crystal	system	theory	remark	result
OH-terminated amorphous SiO2 (4.1 OH nm⁻²)	FC6H4NH2 adsorbed, cell footprint 1.45 nm²	r2SCAN+rVV10	one patch of a glass that a learned potential made; the slab has a lower form	Δμ per cell on adsorption (positive for positive end outward) 0.27 e Å; zero-point energy (ZPE) contribution to the adsorption energy 0.06 eV; harmonic ΔS of adsorption at 250 °C and 1 bar -196 J/(mol K)
clean TiN(100)	Hf(NO3)4 adsorbed, cell footprint 1.16 nm²	r2SCAN+rVV10	a lower, reacted state exists; the adsorbed molecule has a nearly broken bond	Δμ per cell on adsorption (positive for positive end outward) -1.59 e Å; work function change ΔΦ on adsorption 2.42 eV; zero-point energy (ZPE) contribution to the adsorption energy -0.09 eV; harmonic ΔS of adsorption at 250 °C and 1 bar -259 J/(mol K)
4H-SiC(0001) with 1 ML of OH (one atop each surface Si)	(dimethylamino)trimethylsilane adsorbed, cell footprint 0.98 nm²	r2SCAN+rVV10	on the hexagonally stacked one of this polytype's two terraces	Δμ per cell on adsorption (positive for positive end outward) 0.20 e Å; zero-point energy (ZPE) contribution to the adsorption energy 0.03 eV; harmonic ΔS of adsorption at 250 °C and 1 bar -187 J/(mol K)
β-Si3N4(0001) with 6.0 OH and 6.0 NH per nm², carrying the product of O-H* + Ru(EtCp)2 → O-Ru(EtCp)* + EtCpH	H2 adsorbed, 1.50 nm² cell	r2SCAN+rVV10	includes a rearrangement of the surface; the slab has a lower form	Δμ per cell on adsorption (positive for positive end outward) 0.52 e Å; zero-point energy (ZPE) contribution to the adsorption energy 0.14 eV; harmonic ΔS of adsorption at 250 °C and 1 bar -117 J/(mol K)